Dissolved Cr in MoP [P-6m2] (rich limits set by the pure elements or spontaneous vacancies, ignoring other compounds) was studied in PBEsol on r2SCAN geometries (remark: the same calculation in r2SCAN missed its lab check), where its equilibrium activation energy of diffusion by Mo vacancies, from its most stable site (Mo-rich) equals 6.49 eV and its equilibrium activation energy of diffusion by Mo vacancies, from its most stable site (P-rich) equals 4.97 eV.
Tantalum impurity atoms dissolved in Mo3Al [Pm-3n] (chemical potentials bounded by the elemental phases or spontaneous vacancy formation, competing compounds not considered) was studied in optB86b-vdW on r2SCAN geometries (remark: the same calculation in r2SCAN missed its lab check; this route is in doubt), where its equilibrium activation energy of diffusion by Mo vacancies, from its most stable site (Mo-rich) equals 6.60 eV and its equilibrium activation energy of diffusion by Mo vacancies, from its most stable site (Al-rich) equals 6.30 eV.
Within r2SCAN, dissolved V in MoN [Pnma] (rich limits set by the pure elements or spontaneous vacancies, ignoring other compounds) (remark: this method missed its lab check; the perfect host can distort, which makes this less sure; this route is in doubt) is found to have an equilibrium activation energy of diffusion by Mo vacancies, from its most stable site (Mo-rich) of 3.38 eV and an equilibrium activation energy of diffusion by Mo vacancies, from its most stable site (N-rich) of 2.36 eV.